We ran SevenNet-l3i5 (machine-learned potential) on a (0001) slab of C40 TaSi<sub>2</sub> (space group P6<sub>2</sub>22) (11.0 Å thick) and found that its specific surface energy is 1.72 J/m2.
When the (010) surface of Al2GeSiO7 (space group Cm) (7.8 Å film) is calculated with DFT (r2SCAN), the mean nearest-neighbour distance is 1.713 Å, the slab thickness between the outermost nuclei is 6.841 Å and the shortest interatomic distance is 1.590 Å.
We ran PBEsol+D3(BJ) on a (11-20) slab of rhombohedral AgLaF<sub>4</sub> (space group R-3m) (4.1 Å thick) and found that its specific surface energy is 0.75 J/m2.
We ran DFT (PBEsol) on rhombohedral Cd<sub>2</sub>NF (space group R-3m) and found that its E<sub>form</sub> is -0.45 eV atom⁻¹.